Calculated properties

Q: What does DFT-LDA give for hexagonal dicobalt germanide (at 4.5 GPa)?
A: The calculated band gap is 0.0 eV.
When Co2Ge (hexagonal, P63/mmc) at ambient pressure is measured, the band gap is 0 eV (metallic, no gap).

Q: What does DFT (PBE) give for ZnCdMg<sub>2</sub>O<sub>4</sub> (space group #156) (P3m1 order with 30% unlike pairs)?
A: The calculated band gap is 0.8 eV.